{"compound": "YCd2SbO6", "space_group": "R3", "system": "neutral Y vacancy, 40-atom cell", "method": "DFT (r2SCAN)", "total magnetic moment per cell [Bohr magnetons]": 3, "largest atomic spin magnetic moment [Bohr magnetons]": 0.297}
{"compound": "Mg3PdCu", "space_group": "Cmcm", "system": "neutral Cu-on-Mg antisite (site 2 of 3), 30-atom cell, from the pure elements", "method": "DFT-PBEsol", "defect formation energy [eV]": 0.65}